Calculated properties

r2SCAN+rVV10 gives the band of the O-H stretch of weakly hydrogen-bonded OH bonded to Si (the higher in wavenumber of 2 such; 2 modes per cell) at the reacting site before the step O-H* + SiMe3(NC4H8) → O-SiMe2(NC4H8)* + CH4 on α-cristobalite SiO2(101) with 4.9 single silanols per nm² (1.6 nm² cell) (remark: such values missed their lab check in r2SCAN+rVV10) a harmonic wavenumber (intensity-weighted mean) of 3773 cm-1 and a harmonic wavenumber with D in place of H of 2748 cm-1.